Calculated properties

- Nb₂Mo₃Al (R3̄m): DFT (PBEsol) mean atomic volume 16.4 Å^3/atom
- CsK₂InCl₆ (R3): DFT-LDA mean atomic volume 31.6 Å^3/atom
- FePtNi₁₀ (C2/m), -1.6% strain applied along the [010] axis: DFT (PBEsol) mean atomic volume 10.9 Å^3/atom
- LiZrSe₂ (P3̄m1): hybrid DFT (HSE06) mean atomic volume 19.9 Å^3/atom